| compound | space group | method | result |
|---|---|---|---|
| TiCr | P2₁/m | DFT-r2SCAN | average Ti Bader charge 0.88 e; average Cr Bader charge -0.88 e |
| CoNiZnGa | F-43m | DFT-r2SCAN | formation energy -0.24 eV atom⁻¹ |
| Bi₂SeCl₂ | C2/m | r2SCAN+rVV10 | electron effective mass along b 0.34 m_0; electron effective mass m_e* at 4° from c 0.44 m_0; electron effective mass at 4° from the normal to the bc plane 1.3 m_0 |
| Ta₃FeAl₂C | Fd-3m | DFT-r2SCAN | DOS at the Fermi level (SOC included) 0.24 per eV per atom; cohesive energy including spin-orbit coupling 6.54 eV atom⁻¹ |
| Ba₂Au₃Ga₄Ge | P-4m2 | DFT-r2SCAN | D(E_F) 0.50 per eV per atom |
| Li₂InNpO₆ | R3 | DFT-r2SCAN | In 5s electron count per atom (filled states) 0.6; barycentre of the filled part of the In 5s band referenced to the valence band edge E_v -5.27 eV; In 5p electron count per atom (filled states) 0.7; barycentre of the filled part of the In 5p band referenced to the valence band edge E_v -3.44 eV; Np 6d electron count per atom (filled states) 1.7; barycentre of the filled part of the Np 6d band referenced to the valence band edge E_v -3.40 eV |
| RbNI | P2₁/c | r2SCAN+rVV10 | absolute value of eQV_zz/h at the nitrogen nucleus 5.54 MHz; highest ν_NQR(N) 4.16 MHz; iodine electric field gradient (V_zz) -1.08 ×10²¹ V/m²; EFG asymmetry parameter η at the I site 0.63; absolute value of eQV_zz/h at the iodine nucleus 18.0 MHz; highest ν_NQR(I) 5.07 MHz |
| Ca₂Zn₇F₁₈ | P-1 | DFT-HSE06 | computed lowest direct bandgap 6.71 eV; computed band gap with SOC 6.67 eV |